Computed values

Crystal; Space group; Functional; Energy of formation [eV per atom]; experimental value
TiSnS3; P21/m, no. 11; r2SCAN+rVV10; -1.06; -
LiNdS2; P4/nmm, no. 129; r²SCAN; -1.94; -
Rb2Bi2TiS6; P-31m, no. 162; r2SCAN+rVV10; -1.06; -
NaCl-type MgTe; -; HSE06; -0.97; MgTe (phase not stated): formation enthalpy = -209.3 kJ/mol (298.15 K)
NaTl2InF6; Fm-3m, no. 225; r2SCAN+rVV10; -2.57; -
tetragonal double perovskite Sr2GaSbO6; -; r²SCAN; -2.47; -
BaFeCoGe2; P4/nmm; r²SCAN; -0.27; -
Li5Zn2Al; P21/m, no. 11; PBE; -0.17; -
TeSe2; P21212, no. 18; r2SCAN+D3; 0.00; -
Mn4SiO6; I-4, no. 82; r2SCAN+U; -2.25; -
LiMg2HgF6; R-3, no. 148; r²SCAN; -3.15; -
Na3CoFeO5; C2, no. 5; r²SCAN; -1.48; -
Pb4Y3F17; R-3, no. 148; r2SCAN+rVV10; -3.59; -
Rb3AsSe4; I-43m, no. 217; r2SCAN+rVV10; -0.95; -
K2P3; Fmmm; r²SCAN; -0.57; -
CaFeSiB3; I4/mmm; r²SCAN; -0.39; -
Na2ZnIn2S5; P-1; r2SCAN+rVV10; -1.00; -
Cs2YInBr6; Fm-3m; r2SCAN+rVV10; -1.83; -
TlAl5Cr2O12; R-3, no. 148; r2SCAN+rVV10; -2.80; -
Ra2AlSeBr5; Cc; r2SCAN+rVV10; -1.96; -
CsRbSn2I6; P63/mmc, no. 194; r2SCAN+rVV10; -1.00; -
Nd3Pd3Bi4; I-43d, no. 220; r²SCAN; -0.89; -
Pd3Te2; Cmcm, no. 63; r²SCAN; -0.34; -
CaGd2O4; Cmcm; r²SCAN; -3.49; -